transition-state theory on HSE06-D3(BJ)//r2SCAN+rVV10 predicts that the reaction O-H* + SiH2I2 → O-SiH2I* + HI at a full inhibitor layer of (dimethylamino)trimethylsilane (bound by SiMe3(NMe2) + H* → SiC3H9* + C2H7N; 2.8 per nm²) on amorphous SiO2 with 4.1 OH per nm² (1.45 nm² cell, gas at 10 Pa) (remark: not checked against measurements; one patch of a glass that a learned potential made; the slab has a lower form; with estimated vibrations) has an activation energy of the reaction from the adsorbed state, from the local Arrhenius slope at 400 °C of 1.52 eV, a log10 of the surface reaction rate constant relative to the adsorbed state, k in s⁻¹, T = 400 °C of 0.7, a base-10 logarithm of the reverse rate coefficient in s⁻¹ at 400 °C of 0.3 and a log10 of the reaction probability per surface collision at 400 °C of -12.8.
transition-state theory on r2SCAN+rVV10 gives the reaction Ru(EtCp)2 → C14H17Ru* + H* (by C-H scission; Ru(EtCp)2 = bis(ethylcyclopentadienyl)ruthenium) at a full inhibitor layer of acetic acid (bound by AcOH + OH* → C2H3O2* + H2O; 3.8 per nm²), less one molecule per cell, on disordered RuO2 layer on Ru(0001), with 3.8 OH per nm² (a model of ruthenium's native oxide) (1.57 nm² cell, gas at 10 Pa) (remark: not checked against measurements; from a constrained structure, not a true saddle; one patch of a glass that a learned potential made; the reference layer relaxed to a lower form; with estimated vibrations) an activation energy of the reaction from the adsorbed state, from the local Arrhenius slope at 250 °C of 1.48 eV, a log₁₀ of the Arrhenius prefactor for the surface reaction starting from the adsorbed state, in s⁻¹, at 250 °C of 13.5, a log10 of the surface reaction rate constant relative to the adsorbed state, k in s⁻¹, T = 250 °C of -0.7, a base-10 logarithm of the reverse rate coefficient in s⁻¹ at 250 °C of 6.1 and a log10 of forward reaction events per site per second at 250 °C, disregarding the reverse reaction of -6.4.
transition-state theory on rev-vdW-DF2//r2SCAN+rVV10 gives the reaction [C7H17NO2Si]H* + Hf(NMe2)4 → [C7H17NO2Si]Hf(NMe2)3* + HNMe2 (Hf(NMe2)4 = tetrakis(dimethylamido)hafnium) at a full inhibitor layer of (3-aminopropyl)triethoxysilane (bound by APTES → SiC7H18NO2* + C2H5O*; 1.3 per nm²) on clean (110) surface of tungsten (in-plane cell area 1.48 nm², pressure of the gas 10 Pa) (remark: not checked against measurements; its electronic state is in doubt; the reference layer relaxed to a lower form; with estimated vibrations) an activation energy of the reaction from the adsorbed state, from the local Arrhenius slope at 250 °C of 0.69 eV and a log10 of the surface reaction rate constant relative to the adsorbed state, k in s⁻¹, T = 250 °C of 1.9.
transition-state theory on r2SCAN+rVV10 gives the reaction Mo(CO)6 → Mo(CO)5* + CO* at a full inhibitor layer of CF3COOH (bound by CF3COOH → C2O2F3* + ½ H2; 5.6 per nm²), less one molecule per cell, on clean (100) surface of TiN (in-plane cell area 1.78 nm², pressure of the gas 10 Pa) (remark: not checked against measurements; from a constrained structure, not a true saddle; with estimated vibrations) an activation energy of the reaction from the adsorbed state, from the local Arrhenius slope at 250 °C of 0.75 eV, a log₁₀ of the Arrhenius prefactor for the surface reaction starting from the adsorbed state, in s⁻¹, at 250 °C of 10.6, a log10 of the surface reaction rate constant relative to the adsorbed state, k in s⁻¹, T = 250 °C of 3.4 and a log10 of forward reaction events per site per second at 250 °C, disregarding the reverse reaction of -3.6.
transition-state theory on rev-vdW-DF2//r2SCAN+rVV10 predicts that the reaction RuCp2 → Ru(C5H5)* + C5H5* (RuCp2 = bis(cyclopentadienyl)ruthenium) on a-Al2O3 surface covered with fluorine at 7.2 atoms/nm² (in-plane cell area 1.11 nm², pressure of the gas 10 Pa) (remark: this method missed its lab check on sticking probabilities; a lower path may exist; a structure isn't fully relaxed; one patch of a glass that a learned potential made; the slab has a lower form) has an activation energy of the reaction from the adsorbed state, from the local Arrhenius slope at 250 °C of 3.27 eV, a log10 of the surface reaction rate constant relative to the adsorbed state, k in s⁻¹, T = 250 °C of -19.2, a base-10 logarithm of the reverse rate coefficient in s⁻¹ at 250 °C of 9.1 and a log10 of forward reaction events per site per second at 250 °C, disregarding the reverse reaction of -24.1.
transition-state theory on r2SCAN+rVV10 predicts that the reaction C8H17S* + H2O → OctSH + OH* at a full inhibitor layer of 1-octanethiol (bound by OctSH + OH* → C8H17S* + H2O; 4.2 per nm²) on amorphous HfO2 with 6.7 OH per nm² (1.19 nm² cell, gas at 10 Pa) (remark: this method missed its lab check on layers' densities and losses; one patch of a glass that a learned potential made) has an activation energy of the reaction from the adsorbed state, from the local Arrhenius slope at 250 °C of 0.73 eV, a log₁₀ of the Arrhenius prefactor for the surface reaction starting from the adsorbed state, in s⁻¹, at 250 °C of 12.6, a log10 of the surface reaction rate constant relative to the adsorbed state, k in s⁻¹, T = 250 °C of 5.6, a base-10 logarithm of the reverse rate coefficient in s⁻¹ at 250 °C of 2.1, an activation energy from the local Arrhenius slope for gaseous product desorption at 250 °C of 1.60 eV and a log10(ν_des / s⁻¹) of the gaseous product at 250 °C of 20.4.
transition-state theory on ωB97M-V//r2SCAN+rVV10 gives the reaction O-H* + RuO4 → O-RuO3(OH)* on hydroxylated rutile SnO2(110) (4.7 terminal and 4.7 bridging OH per nm²) (in-plane cell area 1.29 nm², pressure of the gas 10 Pa) (remark: r2SCAN+rVV10 missed its lab check on sticking probabilities; its electronic state is in doubt; sensitive to the slab's thickness) an activation energy of the reaction from the adsorbed state, from the local Arrhenius slope at 250 °C of 1.16 eV, a log10 of the surface reaction rate constant relative to the adsorbed state, k in s⁻¹, T = 250 °C of -0.2 and a log10 of forward reaction events per site per second at 250 °C, disregarding the reverse reaction of -8.1.
transition-state theory on optB88-vdW//r2SCAN+rVV10 gives the reaction [C6H6N]* + MoCl5 → Cl* + [C6H6N]MoCl4* at a full inhibitor layer of aniline (bound by aniline → C6H6N* + ½ H2; 3.9 per nm²) on clean (100) surface of copper (in-plane cell area 1.01 nm², pressure of the gas 10 Pa) (remark: not checked against measurements; from a constrained structure, not a true saddle; the adsorbed precursor is ionized, so this holds only at about one per cell; the top may be a constrained point on the way into the layer; with estimated vibrations) an activation energy of the reaction from the adsorbed state, from the local Arrhenius slope at 400 °C of 2.08 eV and a log10 of the surface reaction rate constant relative to the adsorbed state, k in s⁻¹, T = 400 °C of -2.7.
transition-state theory on optB88-vdW//r2SCAN+rVV10 predicts that the reaction N-H* + HfCl4 → N-HfCl3* + HCl at a full inhibitor layer of pinacolborane (bound by HBpin + H* → BC6H12O2* + H2; 1.7 per nm²) on a-Si3N4 with 4.3 NH2/nm² and 4.3 NH/nm² (in-plane cell area 1.16 nm², pressure of the gas 10 Pa) (remark: not checked against measurements; an unconfirmed saddle; its edge-sharing tetrahedra may be unusually reactive; one patch of a glass that a learned potential made; the slab has a lower form; with estimated vibrations) has an activation energy of the reaction from the adsorbed state, from the local Arrhenius slope at 250 °C of 1.20 eV, a log10 of the surface reaction rate constant relative to the adsorbed state, k in s⁻¹, T = 250 °C of 1.6, a base-10 logarithm of the reverse rate coefficient in s⁻¹ at 250 °C of 9.8 and a log10 of the reaction probability per surface collision at 250 °C of -1.2.
transition-state theory on r2SCAN+rVV10 predicts that the reaction Ta(NtBu)(NMe2)3 → C10H26N4Ta* + H* (by C-H scission; Ta(NtBu)(NMe2)3 = (tert-butylimido)tris(dimethylamido)tantalum) at a full inhibitor layer of (dimethylamino)trimethylsilane (bound by SiMe3(NMe2) → SiC5H14N* + ½ H2; 2.0 per nm²) on clean (110) surface of molybdenum (in-plane cell area 1.54 nm², pressure of the gas 10 Pa) (remark: not checked against measurements; with estimated vibrations) has an activation energy of the reaction from the adsorbed state, from the local Arrhenius slope at 250 °C of 1.06 eV, a log₁₀ of the Arrhenius prefactor for the surface reaction starting from the adsorbed state, in s⁻¹, at 250 °C of 9.7, a log10 of the surface reaction rate constant relative to the adsorbed state, k in s⁻¹, T = 250 °C of -0.5 and a log10 of the reaction probability per surface collision at 250 °C of -14.9.
transition-state theory on r2SCAN+rVV10 gives the reaction Hf(NMe2)4 → Hf(NMe2)3* + NMe2* (Hf(NMe2)4 = tetrakis(dimethylamido)hafnium) at a full inhibitor layer of (dimethylamino)trimethylsilane (bound by SiMe3(NMe2) → SiC5H14N* + H*; 2.7 per nm²) on clean CoSi2(111) whose top three atomic planes are Si, Co and Si, in that order (in-plane cell area 1.10 nm², pressure of the gas 10 Pa) (remark: not checked against measurements; a surface atom is drawn up, over an unknown barrier; from a constrained structure, not a true saddle; with estimated vibrations) an activation energy of the reaction from the adsorbed state, from the local Arrhenius slope at 250 °C of 3.93 eV, a log₁₀ of the Arrhenius prefactor for the surface reaction starting from the adsorbed state, in s⁻¹, at 250 °C of 7.4, a log10 of the surface reaction rate constant relative to the adsorbed state, k in s⁻¹, T = 250 °C of -30.5 and a log10 of the reaction probability per surface collision at 250 °C of -43.4.
transition-state theory on r2SCAN+rVV10 gives the reaction Ru(EtCp)* + H2 → RuH* + EtCpH on a-TiO2 at 4.1 OH nm⁻² with surface-bound O-Ru(EtCp)* from the Ru(EtCp)(pyrrolyl) + O-H* ligand-exchange step with pyrrole elimination (in-plane cell area 1.46 nm², pressure of the gas 10 Pa) (remark: not checked against measurements; from a constrained structure, not a true saddle; one patch of a glass that a learned potential made; with estimated vibrations) an activation energy of the reaction from the adsorbed state, from the local Arrhenius slope at 250 °C of 1.65 eV, a log₁₀ of the Arrhenius prefactor for the surface reaction starting from the adsorbed state, in s⁻¹, at 250 °C of 14.5, a log10 of the surface reaction rate constant relative to the adsorbed state, k in s⁻¹, T = 250 °C of -1.4 and a log10 of the reaction probability per surface collision at 250 °C of -15.4.
transition-state theory on r2SCAN+rVV10 gives the reaction HfCl4 → HfCl3* + Cl* at a full inhibitor layer of 1-octanethiol (bound by OctSH → C8H17S* + ½ H2; 5.7 per nm²), less one molecule per cell, on bare Ru(0001) (1.57 nm² cell, gas at 10 Pa) (remark: not checked against measurements; from a constrained structure, not a true saddle; the reference layer relaxed to a lower form; the top may be a constrained point on the way into the layer; with estimated vibrations) an activation energy of the reaction from the adsorbed state, from the local Arrhenius slope at 250 °C of 1.38 eV, a log₁₀ of the Arrhenius prefactor for the surface reaction starting from the adsorbed state, in s⁻¹, at 250 °C of 12.1, a log10 of the surface reaction rate constant relative to the adsorbed state, k in s⁻¹, T = 250 °C of -1.2, a base-10 logarithm of the reverse rate coefficient in s⁻¹ at 250 °C of -10.4 and a log10 of the reaction probability per surface collision at 250 °C of -15.5.
transition-state theory on r2SCAN+rVV10 gives the reaction O-H* + MoO2Cl2 → O-MoO2Cl* + HCl at a full inhibitor layer of aniline (bound by aniline + OH* → C6H6N* + H2O; 3.6 per nm²) on wz-CoO(0001) with 5.7 bridging OH nm⁻², as a model of the native oxide on cobalt (in-plane cell area 1.40 nm², pressure of the gas 10 Pa) (remark: not checked against measurements; with estimated vibrations) an activation energy of the reaction from the adsorbed state, from the local Arrhenius slope at 400 °C of 0.76 eV, a log₁₀ of the Arrhenius prefactor for the surface reaction starting from the adsorbed state, in s⁻¹, at 400 °C of 13.2, a log10 of the surface reaction rate constant relative to the adsorbed state, k in s⁻¹, T = 400 °C of 7.5, a base-10 logarithm of the reverse rate coefficient in s⁻¹ at 400 °C of 9.9, an activation energy from the local Arrhenius slope for gaseous product desorption at 400 °C of 0.43 eV and a log10(ν_des / s⁻¹) of the gaseous product at 400 °C of 15.6.
transition-state theory on r2SCAN+rVV10 gives the reaction [C4H9S]* + MoCl5 → Cl* + [C4H9S]MoCl4 at a full inhibitor layer of butanethiol (bound by BuSH → C4H9S* + H*; 4.4 per nm²) on bare NiSi(010), in the setting Pnma, whose b is the shortest axis (1.13 nm² cell, gas at 10 Pa) (remark: not checked against measurements; each molecule is taken to wait as the bound ion; from a constrained structure, not a true saddle; the adsorbed precursor is ionized, so this holds only at about one per cell; the products lie above the transition state; the slab has a lower form; with estimated vibrations) an activation energy of the reaction from the adsorbed state, from the local Arrhenius slope at 400 °C of 1.32 eV, a log₁₀ of the Arrhenius prefactor for the surface reaction starting from the adsorbed state, in s⁻¹, at 400 °C of 12.5 and a log10 of the surface reaction rate constant relative to the adsorbed state, k in s⁻¹, T = 400 °C of 2.6.
transition-state theory on ωB97M-V//r2SCAN+rVV10 gives the reaction RuH(chd)(CO)2* + H2 → RuH(chd)(CO)(H2)* + CO on Si(100)-(2×1), with one H on each dimer atom, carrying the product of Ru(chd)(CO)3 → Ru(chd)(CO)2* + CO (in-plane cell area 1.18 nm², pressure of the gas 10 Pa) (remark: not checked against measurements; an unconfirmed saddle; other bonds change too; the saddle may be that of another motion; with estimated vibrations) an activation energy of the reaction from the adsorbed state, from the local Arrhenius slope at 250 °C of 1.53 eV, a log10 of the surface reaction rate constant relative to the adsorbed state, k in s⁻¹, T = 250 °C of -4.9, a base-10 logarithm of the reverse rate coefficient in s⁻¹ at 250 °C of 8.8 and a log10 of the reaction probability per surface collision at 250 °C of -17.4.